Q: What does RPBE on r2SCAN geometries give for Zr migration by the vacancy mechanism in RuTi [Pm-3m] (on Ti's site, paired with a vacancy of Ti) (remark: not checked against measurements)?
A: The solute–vacancy binding energy (positive = attractive) is 0.14 eV.

Task: estimate the PBEsol ΔSCF on HSE06 geometries result for an In atom (bonded to 5 O at 2.08 to 2.26 Å; 2.7 Å from the defect's centre; 0.8 Å into the bixbyite In2O3 from the interface) at an O vacancy with added F (charge +1; 1.4 Å into the amorphous Al2O3 from the interface) in a stack of amorphous Al2O3 on bixbyite In2O3(001) (remark: atoms' shifts narrowly missed their lab check; one small model of the interface).
Answer: In 3d CLS vs. the same atom with the defect absent 0.58 eV, contribution of initial-state effects to the indium 3d XPS shift compared with the same atom without the defect 0.58 eV and final-state relaxation contribution to the In 3d BE shift vs. the same atom with no defect 0.00 eV

Q: What does PBE0-D3(BJ) on r2SCAN+rVV10 geometries give for the reaction Si-CH3 + CH3OH → Si-OCH3 + CH4 of one molecule with one Si-CH3 bond in hydrogenated amorphous silicon carbide (SiC:H) with 42% H (modelled as Si40C44H60) (at one 1.89 Å bond picked as typical, with the attacked Si bonded to 4 C, and the leaving C to 3 H and 1 Si at angles of 111°, 111° and 112° to the bond) (remark: barely checked against measurements; the glass is a bond-switching model; probably about 0.2 eV too low, to judge by coupled cluster on molecules)?
A: The energy of the transition state with respect to the separated reactants (free molecule and glass) is 2.71 eV and the transition-state energy above the molecule's lowest state beside the bond is 2.27 eV.

Q: What does HSE06 on r2SCAN geometries give for an O atom (bonded to 1 In and 2 Ga; 3.53 Å from the defect) at an O vacancy with one H 3.9 Å away (charge -1; as H on metal; the missing O was bonded to 2 In and 1 Ga; the metals nearest to the vacant site are In at 1.6 Å, In at 2.0 Å, In at 2.9 Å, In at 3.5 Å and Ga at 3.5 Å) in low-density amorphous InGaZnO4 (5.24 g/cm³) (remark: such values missed their lab check; a learned potential made the glass; metals trap two of the electrons, and in HSE06 such forms are almost never as stable as charge +1; the sign means little, as η is near 1)?
A: The ¹⁷O quadrupolar coupling constant C_Q is 5.02 MHz.